Formula; Symmetry; Functional; Result
Li3Ga; Pmma; r²SCAN; ΔHf -0.2 eV atom⁻¹
AgBa2BiO6; R-3; GGA-PBE; "density ρ 7.35 g/cc; E_hull (compound itself excluded from the hull) 69 meV per atom; cohesive energy Ec 4.21 eV atom⁻¹; DOS at EF 0.31 per eV per atom"
FeAl3O6; R32; r²SCAN+U; ΔHf -3.0 eV atom⁻¹
Zn(OH)F; P21; r²SCAN; "density ρ 4.22 g/cc; E_hull (compound itself excluded from the hull) 75 meV per atom; cohesive energy Ec 3.62 eV atom⁻¹"